{"compound": "hexagonal BaCo4O7", "space_group": "No. 176", "method": "DFT-r2SCAN", "remark": "not the ground state", "magnetic moment [μ_B/atom]": 0.67}
{"compound": "trigonal Al3C2NTi9", "space_group": "No. 164", "system": "-2.4% (10-10) biaxial strain", "method": "DFT (LDA)", "mean density of states in a window of roughly ±0.4 eV centred on E_F [states/eV per atom]": 0.747}